First-principles data

When an indium–zirconium defect pair (In(Hf)–Zr(Hf)) in monoclinic HfO2 (#14) (charge +1, spin 1, about C1 symmetry, nucleus: In with 6 O at 2.08 to 2.33 Å, part of the defect, 2.2 Å from the atom with the most spin) is calculated with r2SCAN on HSE06 geometries, the indium-115 quadrupole coupling constant eQV_zz/h is 121 MHz and the Voronoi atomic spin population ρ is -0.003 electrons.

We ran HSE on a carbon–carbon defect pair (C(O)–C(O)) in corundum (Al2O3) (charge -1, spin 1/2, about C1 symmetry, nucleus: Al with 3 O at 1.79 to 1.84 Å and 2 C at 1.93 to 1.95 Å, 1.95 Å from the atom with the most spin) (remark: the isotropic part lacks core polarization) and found that its isotropic hyperfine parameter a for ²⁷Al is 0.98 MHz and its ²⁷Al anisotropic hyperfine constant b (A∥ = a + 2b) is 15.4 MHz.

When the etch step (*O)SiF3 + HF(g) → *OH + SiF4(g) (HF breaking the last Si-O back bond; once the site has reacted with 2 HF) on NH2-terminated α-cristobalite SiO2(101) at 4.9 NH2 nm⁻² (1.63 nm² cell) is calculated with r2SCAN+rVV10 (remark: the surface is metastable, as it has a lower form), the Si-F distance at the transition state (a bond that the reaction forms) is 1.66 Å, the O-H distance at the transition state (a bond that the reaction forms) is 1.32 Å, the scissile F–H bond length in the transition structure is 2.19 Å, the scissile Si–O bond length in the transition structure is 1.74 Å and the ν_imag(TS) (lower bound) is 840 cm^-1.

When the reaction Rh(hfac)(CO)2(g) + 3 NH3(g) → Rh(s) + 3 HCN(g) + 4 CO(g) + 1/2 H2(g) + 6 HF(g) (hfac: hexafluoroacetylacetonate) is calculated with RPBE//rev-vdW-DF2 (remark: this method missed its lab check, putting depositions too far uphill), the reaction energy (electronic) is 4.94 eV, the Gibbs free energy change at 200 °C for gaseous reactants and products each at 1 bar is -2.84 eV, the Gibbs free energy change at 300 °C for gaseous reactants and products each at 1 bar is -4.28 eV and the Gibbs free energy change at 400 °C for gaseous reactants and products each at 1 bar is -5.72 eV.

When Sc on Al's site next to a vacancy of N in wurtzite AlN (P63mc) (charge -2, spin 1/2, about C1 symmetry, nucleus: Al with 3 N at 1.95 to 1.98 Å, 2.77 Å from the atom with the most spin) is calculated with HSE (remark: the isotropic part lacks core polarization), the isotropic hyperfine parameter a for ²⁷Al is 331 MHz and the ²⁷Al anisotropic hyperfine constant b (A∥ = a + 2b) is 18.3 MHz.

When the reaction of the F⁻ anion with GaCl2(H2O)–OGa(OH)2(H2O) (model compound for Ga2O3) that cleaves the Ga–O linkage in water (3 further explicit waters, etchant at 1 mol/L, a path on which the metal first binds the new group) is calculated with ωB97M-V/C-PCM//B3LYP-D4 (remark: this method missed its lab check; the metal has fewer neighbors than in many solids, so may react far more easily than its film; the metal may hold too few waters; ωB97M-V's barriers on metals are below measured ones; forms with a further bridge, which can be much lower, were left out), the largest free energy barrier at 25 °C measured from the reactants or any preceding minimum is 22.9 kJ/mol and the log10 of the per-bond transition state theory rate in s⁻¹ at 25 °C in 1 M etchant is 8.8.

When the reaction RuO(cymene)* → Ru(cymene)* + O* on Ru(10-15) precovered with 8.9 O per nm² (1.69 nm² cell, cymene: p-cymene) is calculated with harmonic transition-state theory on RPBE//rev-vdW-DF2 (remark: the layer rearranges into a higher form than its reference, and a lower one may exist; the layer has a lower arrangement that the search missed; the search may have missed a lower arrangement of the layer), the log10 of the forward rate constant in s⁻¹ at 200 °C is 13.0, the log10 of the forward rate constant in s⁻¹ at 300 °C is 13.1 and the log10 of the forward rate constant in s⁻¹ at 400 °C is 13.1.

We ran rev-vdW-DF2 on Al(dmap)Cl adsorbed on Al/Cu-terminated θ-CuAl2(101) (dmap: 1-dimethylamino-2-propoxide) and found that its d(Al–N) in the adsorbate is 2.07 Å, its length of the longest C-N bond within the adsorbed species is 1.50 Å and its d(Al–Cl) in the adsorbate is 2.17 Å.

When an I atom (bonded to Si; accepting an H bond from O) of intact adsorbed SiH2I2 on hydroxyl-terminated wurtzite ZnO(0001) with bridging OH at a surface density of 5.6 nm⁻² (coverage 0.92 per nm²) is calculated with r2SCAN ΔSCF on r2SCAN+rVV10 geometries (remark: its lab check passed, but had no case like this; the slab has an unscreened polarization field; the slab's own field lowers the top's lines by roughly 0.2 eV against the substrate's; at best metastable, as a reacted form is lower; a bond of the surface opens), the E_B(I 3d5/2) (adsorbate-free surface E_vac = 0, calibrated to one experimental line) is 621.81 eV.

When an As_2O≡Ga• centre near the interface of Al2O3 on cation-terminated In0.5Ga0.5As(001) (0.5 Å into the In0.5Ga0.5As from interface 1, the upper cation-terminated (001) face of In0.5Ga0.5As against Al2O3, total charge 0, reaction: Ga-H → H in one of that atom's back bonds) is calculated with r2SCAN + transition-state theory with a kT/h prefactor (remark: one path at one site in one model; the bonds that change differ from those named; not checked against measurements), the common logarithm of the forward rate coefficient in s⁻¹, with zero-point correction, at 125 °C is -3.2 and the common logarithm of the forward rate coefficient in s⁻¹, with zero-point correction, at 400 °C is 3.6.

We ran r²SCAN on InP (F-43m) with Tl on 1.56% of the In sites (3.1×10²⁰ cm⁻³) (periodic array of neutral dopants, at the undoped r2SCAN+rVV10 lattice, no spin-orbit coupling) (remark: not checked against measurements) and found that its computed bandgap of the undoped material is 1.076 eV and its computed occupied–unoccupied gap of the doped cell on the sampled k-grid is 1.045 eV.

When a magnesium–vacancy defect pair (Mg(B)–V(N)) in hexagonal BN (at the measured lattice, charge +1, spin 1/2, about Cs symmetry, nucleus: N with 3 B at 1.44 Å, 2.44 Å from the atom with the most spin, mean of 2 alike) is calculated with HSE, the isotropic ¹⁴N hfcc is 4.91 MHz, the ¹⁴N dipolar HFCC A_dip (A∥ = A_iso + 2A_dip) is 1.62 MHz, the ¹⁴N NQCC is 0.21 MHz, the asymmetry of the EFG tensor is 0.62, the Voronoi atomic spin population ρ is 0.026 electrons and the l = 0 projected spin population in the atom's PAW sphere is 0.002 electrons.

We ran PBE0-D3(BJ) on r2SCAN+rVV10 geometries on the reaction Si-Si + H2S → Si-SH + H-Si of one molecule with one Si-Si bond in hydrogenated amorphous silicon carbide (SiC:H) with 42% H (modelled as Si40C44H60) (at one 2.4 Å bond picked for a low transition state, with the attacked Si bonded to 3 C and 1 Si, and the leaving Si to 3 C and 1 Si at angles of 96°, 101° and 118° to the bond) (remark: the same calculation in r2SCAN+rVV10 missed its lab check on reaction energies; the glass is a bond-switching model; other bonds change too) and found that its E(product) − E(empty glass) − E(free molecule) is 0.21 eV.

We ran TASK on r2SCAN geometries on SiGe (F-43m) with Be on 6.25% of the Ge sites (1.5×10²¹ cm⁻³) (ordered alloy, periodic array of neutral dopants, at the undoped r2SCAN lattice, no spin-orbit coupling) (remark: not checked against measurements) and found that its rms hole–defect scattering matrix element of the dopant multiplied by supercell volume Ω, for q = 0.80 Å⁻¹ at 0.36 eV from the valence band maximum is 120 eV Å³.

We ran r2SCAN+rVV10 with HSE06 band edges on a barium substitutional on germanium in ordered GeSe0.75S0.25 (#2) (an ordered alloy, on the 2i site with 1 S + 2 Se neighbours at a mean 2.53 Å, with the pure elements as reservoirs) (remark: not checked against measurements) and found that its defect formation energy at mid-gap is -3.93 eV and its equilibrium charge state for a mid-gap Fermi level is 0.00 e.

We ran ωB97M-V/C-PCM//B3LYP-D4 on HF2⁻/NH4⁺ attack on the Si–O bond of Si(NH2)(OH)2–OSiH3 (SiON cluster model) in water (3 further explicit waters, etchant at 1 mol/L, its parts already together, associative path) (remark: this method missed its lab check; the change with temperature is unreliable; probably overstates the barrier, as another protonated group would leave first; a lower path may exist) and found that its per-bond log10 TST rate (rate in s⁻¹) for 1 M preassociated etchant at T = 80 °C is 3.8.

When WOCl4 adsorbed on the silicon-terminated (112) face of tetragonal WSi2 already covered with 5.6 iodine atoms per square nanometer (1.24 nm² cell) is calculated with rev-vdW-DF2 (remark: the surface itself rearranges; the layer rearranges into a higher form than its reference, and a lower one may exist; the layer has a lower arrangement that the search missed; may include a further rebuilding of the surface), the d(O_ads–Si_surf), shortest is 1.68 Å, the length of the longest W-Cl bond within the adsorbed species is 2.35 Å and the d(W–O) in the adsorbate is 1.85 Å.

We ran HSE on a vanadium substitutional on silicon in beta-Si3N4 (charge 0, spin 1/2, about Cs symmetry) and found that its integrated spin density summed over all N sites is -0.01 electrons, its integrated spin density summed over all Si sites is 0.04 electrons and its integrated spin density summed over all V sites is 0.97 electrons.

When a gallium–indium defect pair (Ga(Si)–In(Si)) in Si (net spin 1 μB at charge -1 and 0 μB at charge -2) is calculated with HISS (remark: the pair isn't bound at some charges), the ΔQ (-1/-2) is 1.70 amu^½ Å and the maximum atomic displacement between charge states -1 and -2 is 0.10 Å.

When B on La's site in hexagonal La2O3 (P-3m1) (in the growth that favours it most, with chemical potentials relative to the elements of -0.4 eV for B and -1.98 eV for La) is calculated with r2SCAN with HSE06 band edges (remark: not checked against measurements), the energy of formation for net charge +3 with the electron chemical potential at the VBM is -0.64 eV, the energy of formation for net charge +2 with the electron chemical potential at the VBM is 0.09 eV, the energy of formation for net charge 0 with the electron chemical potential at the VBM is 2.49 eV, the energy of formation for net charge -1 with the electron chemical potential at the VBM is 7.18 eV, the energy of formation for net charge -3 with the electron chemical potential at the VBM is 17.13 eV and the defect formation energy at mid-gap is 2.49 eV.

We ran HSE06 on r2SCAN+rVV10 geometries on a free-standing Hf0.5Zr0.5O2 slab (parent phase: antipolar orthorhombic Pbca, orientation: (100), cation layers: 6) (indexed on a 10.0 × 5.2 × 5.1 Å cell, Hf and Zr in alternate planes, with 2 HCl taken up on each face per 27 Å² cell) (remark: not checked against measurements; the bare film is only metastable) and found that its ΔE_ads per HCl vs. the bare slab (exothermic if negative) is -1.645 eV.

We ran r²SCAN on NbSi2 (#180) (C40 structure, in shear on (0001) along [-12-10], other stresses relaxed) and found that its modulus of rigidity at low strain is 146 GPa.

We ran HSE06 at r2SCAN's lattice on a chlorine substitutional on oxygen in monoclinic Ga2O3 (charge +1, at a 3-fold site of O, Cs symmetry) and found that its defect bond length d_Cl-Ga (shortest) is 2.278 Å.

We ran r²SCAN on a free-standing 5.1 nm thick (0001) film of Ti (P63/mmc) (22 atomic layers) (remark: magnetic here, unlike the bulk, perhaps spuriously) and found that its relaxed d_1,2 (top layer = 1) is 2.197 Å, its relaxed d_2,3 (top layer = 1) is 2.404 Å and its relaxed d_3,4 (top layer = 1) is 2.285 Å.

When a single F-for-O substitution in amorphous-phase InGaZnO4 (at an O site originally bonded to In at 2.05 Å, In at 2.06 Å, In at 2.12 Å) is calculated with HSE (remark: a learned potential made the glass; not checked against measurements; one site in one model), the Fermi level, counted upwards from the conduction band minimum, at which the ion takes two electrons and parts into a neutral O vacancy and a distant ion (charge +1) is 0.40 eV.

We ran HSE06 on r2SCAN geometries on a Ga atom (bonded to 4 O and 1 H; to 5 O without the defect; 1.79 Å from the defect) at an O vacancy holding one H (charge +1; as H on metal; the missing O was bonded to 2 Ga and 2 Zn; nearest metals Zn at 1.9 Å, Ga at 1.9 Å, Zn at 2.4 Å, Ga at 2.4 Å and Zn at 3.4 Å) in amorphous Ga-Zn oxide (Ga:Zn = 2:1) (remark: such values missed their lab check; a learned potential made the glass) and found that its C_Q(⁷¹Ga) is -21.4 MHz.

When the etch step *MoF5 + *F → MoF6(g) (the Mo is an adatom, and takes F from the terrace) on Mo(110) with 8.0 F per nm² on its terrace (1.12 nm² cell) is calculated with r2SCAN+rVV10 (remark: not checked against measurements; a higher saddle may lie on the way; a lower path may exist; the product is barely a minimum; the saddle may be that of another motion), the transition-state energy relative to the adsorbed products is 0.01 eV.

When wurtzite ZnO alloyed with Cd at 25% of the cation sites ((0001) film at -3% biaxial strain, one quasi-random Zn36Cd12O48 cell) is calculated with HSE06 on r2SCAN+rVV10 geometries (remark: this method missed its lab check), the computed band gap E_g (counting any defect levels) is 1.94 eV.

When the reaction W-O + H2O → W-OH + H-O of one molecule with one W-O bond in amorphous WO3 network (at one 1.94 Å bond picked as typical, with the attacked W bonded to 6 O, and the leaving O to 2 W at an angle of 121° to the bond) is calculated with r2SCAN+rVV10 (remark: a learned potential made the glass; its cells are open ones, with large voids; the highest of 2 saddles; rough, as the saddle's unstable mode wasn't resolved; a higher saddle may lie on the way), the transition-state ΔZPE with respect to the free molecule and the bare glass is 0.10 eV.

When N on O's site next to Na on Mg's site in MgO (Fm-3m) (charge 0, spin 1, about C2v symmetry, nucleus: O with 5 Mg at 2.02 to 2.12 Å and 1 Na at 2.22 Å, 3.08 Å from the atom with the most spin, mean of 4 alike) is calculated with r2SCAN on HSE06 geometries (remark: in a test radical the isotropic part was over 25% off the all-electron value), the a_iso(¹⁷O) is -2.17 MHz and the ¹⁷O anisotropic HFCC A_aniso (A∥ = A_iso + 2A_aniso) is -2.75 MHz.

We ran r2SCAN+rVV10 on SiH2(NHtBu)2 adsorbed on chlorinated rutile TiO2(110), with 2.6 terminal Cl and 2.6 bridging Cl per nm² (coverage 0.44 per nm², intact) (remark: at best metastable, as a reacted form is lower in r2SCAN+rVV10; a bond of the surface opens) and found that its length of the shortest adsorbate-to-surface H-Ti bond is 2.04 Å, its largest Si-H bond length change upon adsorption is 0.054 Å, its largest Si-N bond length change upon adsorption is -0.032 Å and its largest C-N bond length change upon adsorption is 0.010 Å.

When an O atom (bonded to 2 In and 1 Ga at 1.82 to 2.13 Å) in amorphous In-Ga-O with In:Ga = 3:1 (defect-free, quenched sample 7) is calculated with HSE06 on r2SCAN geometries (remark: such values missed their lab check; a learned potential made the glass), the NQCC C_Q for ¹⁷O is 5.62 MHz.